Simulation summary

According to r2SCAN+rVV10, the reaction O(surface) + 2 HF(g) → 2 F(surface) + H2O(g) on initially bare amorphous Al2O3 slab with 9.9 O/nm² removed and 2 F added in place of each (1.11 nm² cell) (remark: not checked against measurements; a rebuilt layer, which a real surface needn't reach; one patch of a glass that a learned potential made; the slab may be too thin) has a mean reaction energy (from zero up to this coverage) of -1.89 eV and a mean reaction energy (from 7.2 per nm² up to this coverage) of -1.52 eV.

At the r2SCAN+rVV10 with HSE06 band edges level, Ge at the Mo position (Ge_Mo) in molybdenite (molybdenum(IV) sulfide) [#194] shows a transition level above valence band (0/-1) of 0.36 eV, a transition level below conduction band (0/-1) of 1.11 eV, a transition level above valence band (-1/-2) of 0.86 eV and a transition level below conduction band (-1/-2) of 0.61 eV.

According to rev-vdW-DF2//r2SCAN+rVV10, the reaction O-H* + Hf(NEtMe)4 → O-Hf(NEtMe)3* + HNEtMe (first ligand exchange) on hydroxylated monoclinic HfO2(-111) with 2.3×10¹⁴ cm⁻² terminal and 2.3×10¹⁴ cm⁻² bridging OH groups (1.31 nm² cell) (remark: r2SCAN+rVV10 missed its lab check on barriers; a lower path may exist) has an activation barrier (from the adsorbed state) of 0.17 eV, a transition-state energy (relative to the separated reactants) of -1.75 eV and a reverse barrier (from the adsorbed products) of 0.76 eV.

At the harmonic transition-state theory on RPBE//rev-vdW-DF2 level, CCHCHCHCO* + O* -> CCHCCHCO* + OH* on Co (0001) shows a log10 of the forward rate constant in s⁻¹ (200 °C, per site at unit coverages) of -0.6, a log10 of the forward rate constant in s⁻¹ (300 °C, per site at unit coverages) of 1.8, a log10 of the forward rate constant in s⁻¹ (400 °C, per site at unit coverages) of 3.6 and a log10 of the backward rate constant in s⁻¹ (300 °C, per site at unit coverages) of 4.6.

According to a collision-limit estimate on CCSD(T)//PBE0-D3(BJ), the gas-phase reaction Ru(PF3)4 → Ru(PF3)3 + PF3 (remark: not checked against measurements; a ground state's spin is unsure) has a log10 of an upper bound on the high-pressure rate constant in s⁻¹ (200 °C) of -0.8, a log10 of an upper bound on the high-pressure rate constant in s⁻¹ (300 °C) of 2.7 and a log10 of an upper bound on the high-pressure rate constant in s⁻¹ (400 °C) of 5.2.

According to harmonic transition-state theory on optB88-vdW//rev-vdW-DF2, the reaction SiBr2N(CH3)2* → N(CH3)2* + SiBr2* on Si-terminated C49-TiSi2(021) (axes a < c < b) (remark: the same calculation in rev-vdW-DF2 missed its lab check on barriers) has a log10 of the forward rate constant in s⁻¹ (200 °C) of 9.5, a log10 of the forward rate constant in s⁻¹ (300 °C) of 10.2, a log10 of the forward rate constant in s⁻¹ (400 °C) of 10.6 and a log10 of the backward rate constant in s⁻¹ (300 °C, per site at unit coverages) of 7.2.

At the r2SCAN+rVV10 level, a shorted SrIrO3(001)/KNbO3(001)/SrIrO3(001) MFM stack (tetragonal P4mm ferroelectric, IrO2 electrode termination) (17 cation planes thick, ending in KO, cubic perovskite SrIrO3 strained to fit the film, abrupt single-domain model) (remark: not checked against measurements; sensitive to spin) shows an electric displacement field in the film's middle of 19.6 μC/cm².

According to B2GP-PLYP-D3(BJ)//ωB97X-D3(BJ), the reaction ZrF(OH)3(g) → Zr(OH)3(g) + F(g) (remark: not checked against measurements) has a bond dissociation energy at 0 K of 6.68 eV.

According to r2SCAN + one-dimensional multiphonon theory with HSE06 coupling, Pt on Ge's site in diamond-cubic Ge [Fd-3m] (net spin 1 μB at charge -1 and 0 μB at charge -2) (remark: the spin is unsure; one charge would lose its carrier to a band; such values missed their lab check badly, and real capture can be far faster) has a direct multiphonon capture cross-section at 300 K (electron capture at charge -1) of 8.7e-20 cm².

According to HSE06 on r2SCAN geometries, an O atom (neighbours Ga at 1.85 Å (which has 4 O), Zn at 1.96 Å (4 O), In at 2.18 Å (5 O), Ga at 2.34 Å (4 O); 2.41 Å from the defect) at an O vacancy holding one H (charge +1; as H on metal; the missing O was bonded to 1 In, 1 Ga and 2 Zn; nearest metals Ga at 1.9 Å, Zn at 2.0 Å, In at 2.3 Å, Zn at 2.6 Å and Ga at 3.5 Å) in low-density a-InGaZnO4 model with ρ = 5.53 g·cm⁻³ (remark: such values missed their lab check; a learned potential made the glass) has a quadrupole coupling C_Q of ¹⁷O of -3.43 MHz and a field-gradient asymmetry η of 0.44.

According to RPBE on rescaled r2SCAN geometries, Cl at an interstitial site (Cl_i) in platinum dialuminide [#225] (most stable site, Cl taken from HCl with release of H2) (remark: not checked against measurements; a lower, broken-up form of the interstitial isn't counted) has a solution energy (without zero-point energy) of 3.43 eV and a solution energy (with zero-point energy from r2SCAN) of 3.42 eV.

At the r²SCAN level, F-doped In2O3 (Ia-3, 9.5×10²⁰ cm⁻³, 2.08% of O sites substituted) (periodic array of neutral dopants, at the undoped r2SCAN lattice, no spin-orbit coupling) (remark: the same calculation in HSE06 missed its lab check) shows a rise of the absorption edge (undoped host with as many electrons in rigid bands) of 1.221 eV, an optical effective mass (undoped host with as many electrons in rigid bands) of 0.389 m_e and a unscreened plasma energy (undoped host with as many electrons in rigid bands) of 1.84 eV.

According to CCSD(T)//ωB97X-D3(BJ), the reaction RhBr(CO)(g) → Rh(CO)(g) + Br(g) (remark: not checked against measurements) has a bond dissociation energy at 0 K of 2.76 eV.

At the ωB97X-D3(BJ) level, gaseous MoCl4(OH) (name: tetrachloro(hydroxo)molybdenum) shows a largest Cl-Mo-O angle of 123 degrees.

According to r2SCAN+rVV10, vacancy-compensated Sr-doped Hf0.5Zr0.5O2 (monoclinic, P21/c) with 6.25% Sr on cation sites and 3.12% vacancies on O sites (clamped to the polar phase's (001) plane at -2% biaxial strain, in its own lowest orientation, one quasi-random Hf15Zr15Sr2O62 cell) (remark: not checked against measurements) has a shortest edge of the pseudocubic cell of 4.945 Å, a middle edge of the pseudocubic cell of 5.169 Å and a longest edge of the pseudocubic cell of 5.363 Å.

At the PBEsol level, the band of the antisymmetric Si-C stretch of CH3 bonded to Si (mixed with the rock of CH3 bonded to Si; skeletal bend at Si bonded to two C, N and O; one mode per cell) at the reacting site after the step O-H* + SiMe2(NMe2)2 → O-SiMe2(NMe2)* + HNMe2 on α-cristobalite SiO2(101) slab bearing 4.9 single silanols (≡Si-OH) per square nanometer of surface (1.6 nm² cell) (remark: not checked against measurements; the product may have lower forms; rough, from few k-points) shows an infrared intensity (per cell, summed over both in-plane directions) of 110 km/mol.